a free-standing (100) film of 6 cation layers cut from polar orthorhombic (Pca21) Hf0.5Zr0.5O2 (polar axis c, Hf and Zr in alternate planes, 1×2 cell, bare, doped with 1 Y for Hf and 1 interstitial H per 51 Å² cell, dopants in the second cation layer at the face with the lower vacuum level before doping) was studied in one-shot HSE06 on r2SCAN+rVV10 orbitals and geometries (remark: not checked against measurements; includes a move of the H to the surface; the k-mesh can miss a band edge), where its ionisation energy (face with the higher vacuum level before doping) equals 8.36 eV, its ionisation energy (face with the lower vacuum level before doping) equals 6.67 eV, its electron affinity (face with the higher vacuum level before doping) equals 3.81 eV, its electron affinity (face with the lower vacuum level before doping) equals 2.12 eV and its calculated band gap (counting any surface states) equals 4.55 eV.
Within one-shot HSE06 on r2SCAN+rVV10 orbitals and geometries, a free-standing (100) film of 6 cation layers cut from polar orthorhombic (Pca21) HfO2 (polar axis c, 1×2 cell, bare, doped with 1 Ba for Hf and 1 O vacancy per 51 Å² cell, dopants in the outermost cation layer) (remark: not checked against measurements; the doped film is only metastable; the k-mesh can miss a band edge) is found to have an ionisation energy (face near the dopants) of 6.49 eV, an ionisation energy (far face) of 8.44 eV, an electron affinity (face near the dopants) of 1.83 eV, an electron affinity (far face) of 3.78 eV and a calculated band gap (counting any surface states) of 4.66 eV.
Within r2SCAN+rVV10, a free-standing (112) film of 7 cation layers cut from tetragonal (P42/nmc) Hf0.5Zr0.5O2 (indexed on a 3.6 × 3.6 × 5.2 Å cell, Hf and Zr in alternate planes, bare) (remark: not checked against measurements; it may have no barrier to the lower form; only metastable; the k-mesh can miss a band edge) is found to have an ionisation energy (face with the higher vacuum level) of 6.62 eV, an ionisation energy (face with the lower vacuum level) of 6.49 eV, an electron affinity (face with the higher vacuum level) of 2.57 eV and an electron affinity (face with the lower vacuum level) of 2.44 eV.
an unsupported 6-cation-layer ZrO2 (101) slab cleaved from the tetragonal P42/nmc phase (indexed on a 3.6 × 3.6 × 5.2 Å cell, bare, doped with 1 Ta for Zr and 1 N for O per 45 Å² cell, dopants in the second cation layer) was studied in r2SCAN+rVV10 (remark: not checked against measurements; the k-mesh can miss a band edge), where its ionisation energy (face near the dopants) equals 6.33 eV, its ionisation energy (far face) equals 7.14 eV, its electron affinity (face near the dopants) equals 2.60 eV, its electron affinity (far face) equals 3.42 eV and its calculated band gap (counting any surface states) equals 3.73 eV.
an M-phase (P21/c) ZrO2 (-111) film with 6 layers of metal ions and vacuum on both sides (with 2 H2O taken up on each face, doped with 2 Al for Zr and 1 O vacancy per 44 Å² cell, dopants in the middle layers) was studied in r2SCAN+rVV10 (remark: not checked against measurements; sensitive to the arrangement of H; the k-mesh can miss a band edge), where its ionisation energy (mean of both faces) equals 6.50 eV, its electron affinity (mean of both faces) equals 2.25 eV and its calculated band gap (counting any surface states) equals 4.25 eV.
a free-standing (110) film of 6 cation layers cut from rutile (P42/mnm) TiO2 (2×1 cell, bare, doped with 1 Be for Ti and 1 O vacancy per 38 Å² cell, dopants in the second cation layer) was studied in r2SCAN+rVV10 (remark: not checked against measurements; the k-mesh can miss a band edge), where its ionisation energy (face near the dopants) equals 7.72 eV, its ionisation energy (far face) equals 7.67 eV, its electron affinity (face near the dopants) equals 5.30 eV, its electron affinity (far face) equals 5.25 eV and its calculated band gap (counting any surface states) equals 2.42 eV.
Within r2SCAN+rVV10, a freestanding (100)-oriented ZrO2 thin film 6 cation layers thick, cut from the ferroelectric orthorhombic Pca2_1 phase (polar axis c, 1×2 cell, bare, doped with 1 La for Zr and 1 F for O per 51 Å² cell, dopants in the middle layers) (remark: not checked against measurements; the k-mesh can miss a band edge) is found to have an ionisation energy (face with the higher vacuum level) of 7.58 eV, an ionisation energy (face with the lower vacuum level) of 7.29 eV, an electron affinity (face with the higher vacuum level) of 3.76 eV, an electron affinity (face with the lower vacuum level) of 3.47 eV and a calculated band gap (counting any surface states) of 3.82 eV.
Within one-shot HSE06 on r2SCAN+rVV10 orbitals and geometries, an unsupported 6-cation-layer ZrO2 (101) slab cleaved from the tetragonal P42/nmc phase (indexed on a 3.6 × 3.6 × 5.2 Å cell, bare, doped with 1 Ba for Zr and 1 O vacancy per 45 Å² cell, dopants in the outermost cation layer) (remark: not checked against measurements; the k-mesh can miss a band edge) is found to have an ionisation energy (face near the dopants) of 6.45 eV, an ionisation energy (far face) of 7.69 eV, an electron affinity (face near the dopants) of 1.16 eV, an electron affinity (far face) of 2.40 eV and a calculated band gap (counting any surface states) of 5.29 eV.
the 6-cation-layer rutile (P42/mnm) TiO2(100) slab in vacuum (2×2 cell, with 1 × (3 O replaced by 2 N) on each face per 54 Å² cell) was studied in one-shot HSE06 on r2SCAN+rVV10 orbitals and geometries (remark: not checked against measurements; the k-mesh can miss a band edge), where its ionisation energy (face with the higher vacuum level) equals 7.80 eV and its ionisation energy (face with the lower vacuum level) equals 7.76 eV.
a free-standing (110) film of 8 cation layers cut from cubic (fluorite, Fm-3m) CeO2 (at +2% biaxial strain, bare) was studied in r2SCAN+rVV10 (remark: not checked against measurements; the k-mesh can miss a band edge), where its ionisation energy (mean of both faces) equals 5.17 eV, its electron affinity (mean of both faces) equals 3.42 eV and its calculated band gap (counting any surface states) equals 1.75 eV.
an M-phase (P21/c) Hf0.5Zr0.5O2 (-111) film with 6 layers of metal ions and vacuum on both sides (Hf and Zr in alternate planes, with 2 H2O taken up on each face, doped with 2 Gd for Hf and 1 O vacancy per 44 Å² cell, dopants in the second cation layer at the face with the higher vacuum level before doping) was studied in one-shot HSE06 on r2SCAN+rVV10 orbitals and geometries (remark: not checked against measurements; sensitive to the arrangement of H; the k-mesh can miss a band edge; 4f levels left out), where its ionisation energy (face with the higher vacuum level before doping) equals 6.88 eV, its ionisation energy (face with the lower vacuum level before doping) equals 7.27 eV, its electron affinity (face with the higher vacuum level before doping) equals 1.36 eV, its electron affinity (face with the lower vacuum level before doping) equals 1.75 eV and its calculated band gap (counting any surface states) equals 5.52 eV.
Within r2SCAN+rVV10, a freestanding (001)-oriented Hf0.5Zr0.5O2 thin film 6 cation layers thick, cut from the ferroelectric orthorhombic Pca2_1 phase (polar axis c, Hf and Zr in alternate planes, 1×2 cell, with 2 × (OH⁻ added on the positive face and H⁺ added on the negative face), doped with 1 Ba for Hf and 1 O vacancy per 53 Å² cell, dopants in the middle layers) (remark: not checked against measurements; sensitive to the arrangement of H; the k-mesh can miss a band edge) is found to have an ionisation energy (polarization's positive face) of 6.46 eV, an ionisation energy (polarization's negative face) of 5.92 eV, an electron affinity (polarization's positive face) of 2.50 eV, an electron affinity (polarization's negative face) of 1.96 eV and a calculated band gap (counting any surface states) of 3.96 eV.